Calculated properties

AlIn₃Sb₄ (space group I-42m), hydrogen at an interstitial site (Hᵢ); r2SCAN+rVV10 with HSE06 band edges; (-/+) defect level above the top of the valence band: 0.38 eV; (-/+) defect level below the bottom of the conduction band: 0.45 eV
O₃W (space group Pbcn), nitrogen incorporated on the oxygen sublattice (N_O), Wyckoff 8d, x = 0.22, y = 0.49, z = 0.01; r2SCAN with HSE06 band edges; (-/+) defect level above the top of the valence band: 1.64 eV; (-/+) defect level below the bottom of the conduction band: 1.24 eV
fergusonite LaNbO4 (space group C2/c), O vacancy, site 8f at 0.15 0.29 0.66; DD-RSH-CAM (remark: further charges may be stable); (+/2+) defect level above the top of the valence band: 4.53 eV; (+/2+) defect level below the bottom of the conduction band: 2.05 eV; (0/+) defect level above the top of the valence band: 4.63 eV; (0/+) defect level below the bottom of the conduction band: 1.96 eV
reidite (O₄SiZr) (space group I4₁/a), oxygen self-interstitial (Oᵢ); HSE06; (+/2+) defect level above the top of the valence band: 0.21 eV; (+/2+) defect level below the bottom of the conduction band: 5.77 eV; (0/+) defect level above the top of the valence band: 1.03 eV; (0/+) defect level below the bottom of the conduction band: 4.94 eV; (2-/0) defect level above the top of the valence band: 3.17 eV; (2-/0) defect level below the bottom of the conduction band: 2.81 eV
HgSe₂Zn (space group Pna2₁), vacancy on the mercury sublattice (V_Hg); r2SCAN+rVV10 with HSE06 band edges (remark: further charges may be stable); (0/2+) defect level above the top of the valence band: 0.18 eV; (0/2+) defect level below the bottom of the conduction band: 0.89 eV; (2-/-) defect level above the top of the valence band: 0.43 eV; (2-/-) defect level below the bottom of the conduction band: 0.64 eV
O₇SeTe₂ (space group Pmn2₁), manganese incorporated on the tellurium sublattice (Mn_Te); r2SCAN+rVV10 with HSE06 band edges (remark: further charges may be stable); (-/0) defect level above the top of the valence band: 1.95 eV; (-/0) defect level below the bottom of the conduction band: 2.60 eV; (2-/-) defect level above the top of the valence band: 2.43 eV; (2-/-) defect level below the bottom of the conduction band: 2.12 eV; (3-/2-) defect level above the top of the valence band: 3.23 eV; (3-/2-) defect level below the bottom of the conduction band: 1.32 eV
Y2O2Te (space group I4/mmm), interstitial O; HSE06 (remark: further charges may be stable); (2-/0) defect level above the top of the valence band: 0.95 eV; (2-/0) defect level below the bottom of the conduction band: 0.70 eV
cubic OSZr, erbium incorporated on the zirconium sublattice (Er_Zr); r2SCAN with HSE06 band edges (remark: further charges may be stable; 4f levels left out); (-/0) defect level above the top of the valence band: 0.23 eV; (-/0) defect level below the bottom of the conduction band: 3.31 eV
lithiowodginite (LiO₈Ta₃), antisite tantalum on the lithium sublattice (Ta_Li); DD-RSH-CAM; (3+/4+) defect level above the top of the valence band: 4.54 eV; (3+/4+) defect level below the bottom of the conduction band: 1.67 eV; (2+/3+) defect level above the top of the valence band: 4.98 eV; (2+/3+) defect level below the bottom of the conduction band: 1.23 eV
wurtzstannite Cu₂S₄SnZn, antisite copper on the zinc sublattice (Cu_Zn); DD-RSH-CAM; (-/0) defect level above the top of the valence band: 0.92 eV; (-/0) defect level below the bottom of the conduction band: 0.77 eV
F₂O₃WZn (space group Cmcm), antisite tungsten on the zinc sublattice (W_Zn); DD-RSH-CAM (remark: further charges may be stable); (0/+) defect level above the top of the valence band: 5.66 eV; (0/+) defect level below the bottom of the conduction band: 1.14 eV
BaIn₂O₄ (space group P2₁/c), oxygen self-interstitial (Oᵢ); r2SCAN with HSE06 band edges (remark: further charges may be stable); (2-/0) defect level above the top of the valence band: 1.82 eV; (2-/0) defect level below the bottom of the conduction band: 0.88 eV